Calculated properties

According to DFT (r2SCAN), Ga5CoSm [#123] has an electrons per atom (filled shells, Sm 5d) of 2.7, a band centre from the Fermi level (filled shells, Sm 5d) of -2.91 eV, an electrons per atom (filled shells, Co 3d) of 8.0, a band centre from the Fermi level (filled shells, Co 3d) of -1.78 eV, an electrons per atom (filled shells, Ga 4s) of 1.1 and a band centre from the Fermi level (filled shells, Ga 4s) of -6.47 eV.
At the hybrid DFT (HSE06) level, C24H28Nd2O26 [#2] (remark: 4f levels left out) shows a computed band gap of 2.89 eV.
At the DFT (r2SCAN) level, IrNi8S8 [#225] shows an interband ε2 (3 eV) of 9.6 and an interband ε2 (5 eV) of 4.6.
At the DFT (r2SCAN) level, Sc6GeSe3S2 [#12] shows a nearest neighbours (Sc–S) of 2.62 Å, a nearest neighbours (Sc–Ge) of 2.63 Å and a nearest neighbours (Sc–Se) of 2.77 Å.
At the DFT (r2SCAN) level, AlTi2N [#194] shows a reflectance (450 nm) of 53 %, a reflectance (550 nm) of 48 %, a reflectance (633 nm) of 43 % and a reflectance (650 nm) of 43 %.
At the hybrid DFT (HSE06) level, Bi2Zn2Sr [#164] shows a computed band gap with spin-orbit coupling of 0.00 eV.
According to DFT (r2SCAN), IrMoNb6 [#38] has a formation energy of -0.26 eV per atom.
According to r2SCAN+rVV10, Bi4PtPd [#123] has a states at the Fermi level of 0.33 per eV per atom.